Formula	Case	Theory	Remark	Transition-state energy relative to the gas-phase molecule and pristine glass [eV]	ETS − E(lowest state of the molecule beside the bond) [eV]
glassy SiO2	reaction Si-O + CH3OH → Si-OCH3 + H-O of one molecule with one Si-O bond, at one 1.64 Å bond picked for a low transition state, with the attacked Si bonded to 4 O, and the leaving O to 2 Si at an angle of 128° to the bond	r2SCAN on r2SCAN+rVV10 geometries	barely checked against measurements; a learned potential made the glass; probably about 0.2 eV too low, to judge by coupled cluster on molecules	0.52	0.50